Computed values

4H-CSi, nearest-neighbor C$_{i}$–S$_{C}$ pair, 4H polytype, charge +1, C1 symmetry, local vibrational mode: the highest of 2 found about its light atoms, mainly a stretch of C-C | DFT-r2SCAN | ¹²C→¹³C isotope shift of the harmonic frequency for the defect's C atom -33.8 cm^-1 | harmonic frequency shift on substituting ¹³C for ¹²C at a neighbouring site 1.42 Å from the defect C atom -17.5 cm^-1